Computed values

SnPt2Sr5 [Fmmm], nickel atom occupying a platinum lattice site (Ni(Pt)), 1/8 substitution | HSE12s | density of states within about 0.4 eV of the Fermi energy 0.500 states/eV per atom
CaPdCuGa2 [I-4m2] | PET-MAD-S 1.6 (machine-learned potential) | Voigt–Reuss–Hill shear modulus 20.19 GPa | Hill Young's modulus EH 55.92 GPa | C11 116.3 GPa | C12 43.36 GPa | C13 78.86 GPa | C33 105.3 GPa
Cd8S4SeTe3 [Cm], Ag substituting for Cd (site 4 of 8), 6.25% Ag | DFT-HSE06 | calculated widest DOS gap near the Fermi level EF 0.993 eV | calculated gap between the highest occupied and lowest unoccupied levels 0.000 eV
Ge3Te4 [R-3m], atomically thin sheet, 1L | DFT (LDA) | work function φ 5.04 eV